Relaxed structures from a DFT study of the recoil ejection of CH from the surface of diamond(100)-(2×1), with one H on each dimer atom

They can include metastable forms, forms that only their symmetry keeps from distorting, and reference structures, such as a clean host or a free molecule. Many lattices were held, and may come from another functional. Learned potentials proposed many of the starting structures, and made any amorphous part.

A slab (128 C and 32 H atoms), relaxed in r2SCAN with the first 64 atoms held:
160
Lattice="10.0616 0 0 0 10.0616 0 0 0 22.1" pbc="T T F"
H 0 0.053 2.001
H 2.515 0.054 2
H 5.031 0.055 2
H 7.546 0.054 2
H 0 2.539 2.028
H 2.516 2.54 2.028
H 5.031 2.541 2.029
H 7.546 2.54 2.028
H 0 5.085 2
H 2.516 5.085 2
H 5.031 5.085 2.001
H 7.546 5.085 2
H 0 7.57 2.028
H 2.517 7.57 2.029
H 5.031 7.57 2.028
H 7.545 7.57 2.029
C 0 0.473 3.012
C 2.515 0.473 3.012
C 5.031 0.474 3.012
C 7.546 0.473 3.012
C 0 2.096 3.029
C 2.515 2.097 3.029
C 5.031 2.097 3.03
C 7.546 2.097 3.029
C 0 5.504 3.012
C 2.515 5.504 3.012
C 5.031 5.504 3.012
C 7.546 5.504 3.012
C 0 7.127 3.03
C 2.516 7.127 3.03
C 5.031 7.127 3.029
C 7.546 7.127 3.03
C 1.258 0.11 3.818
C 3.773 0.11 3.818
C 6.288 0.11 3.818
C 8.804 0.11 3.818
C 1.258 2.446 3.843
C 3.773 2.446 3.843
C 6.289 2.446 3.843
C 8.804 2.446 3.843
C 1.258 5.141 3.818
C 3.773 5.141 3.819
C 6.289 5.141 3.819
C 8.804 5.141 3.818
C 1.258 7.477 3.843
C 3.774 7.477 3.843
C 6.288 7.477 3.843
C 8.804 7.477 3.843
C 1.258 3.808 4.638
C 3.773 3.808 4.638
C 6.289 3.808 4.638
C 8.804 3.808 4.638
C 1.258 8.839 4.638
C 3.773 8.839 4.638
C 6.288 8.839 4.638
C 8.804 8.839 4.638
C 1.258 1.258 4.823
C 3.773 1.258 4.823
C 6.289 1.258 4.823
C 8.804 1.258 4.823
C 1.258 6.289 4.823
C 3.773 6.289 4.824
C 6.288 6.289 4.824
C 8.804 6.289 4.823
C 0 3.809 5.564
C 2.515 3.809 5.563
C 5.031 3.809 5.564
C 7.546 3.809 5.563
C 0 8.84 5.563
C 2.516 8.84 5.563
C 5.031 8.84 5.564
C 7.546 8.84 5.563
C 0 1.261 5.675
C 2.515 1.261 5.675
C 5.031 1.261 5.675
C 7.546 1.261 5.675
C 0 6.292 5.675
C 2.515 6.292 5.675
C 5.031 6.292 5.675
C 7.546 6.292 5.675
C 0 2.556 6.457
C 2.515 2.556 6.457
C 5.031 2.556 6.457
C 7.546 2.556 6.457
C 0 7.587 6.457
C 2.516 7.587 6.457
C 5.031 7.587 6.457
C 7.546 7.587 6.457
C 0 0.009 6.569
C 2.515 0.009 6.569
C 5.031 0.009 6.569
C 7.546 0.009 6.569
C 0 5.04 6.569
C 2.515 5.04 6.57
C 5.031 5.04 6.57
C 7.546 5.04 6.57
C 1.258 2.559 7.309
C 3.773 2.559 7.309
C 6.289 2.559 7.309
C 8.804 2.559 7.309
C 1.258 7.59 7.309
C 3.773 7.59 7.309
C 6.289 7.59 7.309
C 8.804 7.59 7.309
C 1.258 0.01 7.495
C 3.773 0.01 7.495
C 6.289 0.01 7.495
C 8.804 0.01 7.495
C 1.258 5.041 7.495
C 3.773 5.041 7.496
C 6.289 5.041 7.496
C 8.804 5.041 7.495
C 1.258 1.372 8.29
C 3.773 1.372 8.29
C 6.289 1.372 8.29
C 8.804 1.372 8.29
C 1.258 3.708 8.314
C 3.773 3.708 8.314
C 6.289 3.708 8.314
C 8.804 3.708 8.314
C 1.258 6.403 8.291
C 3.773 6.403 8.291
C 6.289 6.403 8.291
C 8.804 6.403 8.291
C 1.258 8.739 8.314
C 3.773 8.739 8.314
C 6.289 8.739 8.314
C 8.804 8.739 8.314
C 0 1.723 9.103
C 2.515 1.723 9.104
C 5.031 1.723 9.104
C 7.546 1.723 9.104
C 0 3.344 9.12
C 2.515 3.343 9.12
C 5.031 3.344 9.12
C 7.546 3.343 9.12
C 0 6.755 9.104
C 2.515 6.754 9.104
C 5.031 6.755 9.104
C 7.546 6.755 9.104
C 0 8.375 9.12
C 2.515 8.375 9.12
C 5.031 8.375 9.12
C 7.546 8.375 9.12
H 0 1.281 10.106
H 2.515 1.281 10.106
H 5.031 1.281 10.106
H 7.546 1.281 10.106
H 0 3.764 10.132
H 2.515 3.765 10.132
H 5.031 3.765 10.132
H 7.546 3.764 10.132
H 0 6.314 10.107
H 2.515 6.314 10.107
H 5.031 6.314 10.107
H 7.546 6.314 10.107
H 0 8.797 10.131
H 2.515 8.797 10.131
H 5.031 8.797 10.131
H 7.546 8.797 10.131
